First-principles data

| formula | space group | case | observed | functional | remark | result |
|---|---|---|---|---|---|---|
| Sc2MnMoO6 | R3 | - | - | rSCAN | - | DOS within ~0.4 eV of E_F 0.461 states/eV per atom; spin polarization near the Fermi level -2.36 %; maximum site-projected spin moment 4.364 μ_B |
| InNbO4 | P2/c | (010) surface, 5.8 Å film | - | SCAN+rVV10 | - | E_vac − E_CBM 3.93 eV |
| WMo4Si3 | I4/mcm | (101) face, 10.9 Å thin film | - | PBEsol | - | work function φ 4.57 eV |
| Pb3Zn2S2Te3 | Cm | neutral antisite lead on the tellurium sublattice (site 3 of 3), supercell of 30 atoms | - | HSE06 | - | average outward movement of the atoms coordinating the defect site 0.052 angstrom; maximum displacement of a host atom from its unrelaxed position 0.663 angstrom |
| Ca2GaBi4 | I4/mmm | neutral antisite bismuth on the calcium sublattice, supercell of 28 atoms | - | PBEsol | - | DOS within ~0.4 eV of E_F 0.424 states/eV per atom |
| Ti2CSn | C2/m | - | Ti2CSn (P63/mmc): density = 6.36 g/cm³ | r2SCAN | - | a-axis lattice constant 5.494 angstrom; cell parameter along the b axis 3.177 angstrom; unit cell dimension c 7.148 angstrom; mass density 6.235 g cm⁻³; mean nearest-neighbor separation 2.347 angstrom; average distance d_avg from Sn to the 12 nearest atoms 3.082 angstrom |
| TaRhP | Pnma | - | - | r2SCAN+D3(BJ)-ATM | - | atomic volume 14.0 Å3/atom |
| K2PbSeTe | P21/m | neutral lead vacancy, supercell of 40 atoms | - | PBEsol | doubtful: the moment doesn't fit the electron count, so bands are partly filled on this k-mesh | total spin magnetic moment of the cell 0.742 μ_B; maximum site-projected spin moment 0.378 μ_B |
| TaSiC2 | Cm | (010) surface, 4.9 Å film | - | SOGGA | doubtful: it includes the strain energy of another functional's geometry | surface energy σ 2.15 J m⁻² |
| Ga4Se3S | C2/m | sheet, 2 layers | - | r2SCAN+D3(BJ) | - | electron effective mass 0.26 m_0 |
| Sn4GeS4Se | Cm | neutral sulfur vacancy (site 2 of 4), 30-atom simulation cell, with respect to the elemental phases | - | OFR2 | doubtful: it includes the strain energy of another functional's geometry | formation energy E_f 1.97 eV |
| PtPS | P213 | - | - | r2SCAN+SOC | - | DOS within ~0.4 eV of E_F 0.467 states/eV per atom |